Simulation summary

At the r2SCAN ΔSCF on r2SCAN+rVV10 geometries level, a C atom (bonded to 3 H and C; 3.6 Å above the adsorbate-free surface's top heavy atom) of intact adsorbed AlEt3 on dried a-SiO2 slab with a free OH coverage of 1.4 nm⁻² and strained Si exposed at the surface (at a coverage of 0.69/nm²) (remark: its lab check passed, but had no case like this; one small patch, and a learned potential made the glass; the surface is metastable, as it has a lower form; at best metastable, as a reacted form is lower) shows a C 1s core-level binding energy (CLBE, from the surface's pre-adsorption vacuum level, aligned to one measured peak) of 289.53 eV.
According to B3LYP-D4/C-PCM with no outer waters, [Pb(C6H5O2)(H2O)2]+ in aqueous media (distorted seesaw, singlet, ligand bound by 1 phenolic O and 1 phenolic OH, protonated at coordinated phenolic O; ligand, in any protonation state: catecholate) has a bond length from Pb to the phenolic O of the ligand of 2.267 Å, a bond length from Pb to the ligand's phenolic OH of 2.602 Å, a shortest Pb–O_w bond distance of 2.525 Å and a longest Pb–O(H2O) bond of 2.572 Å.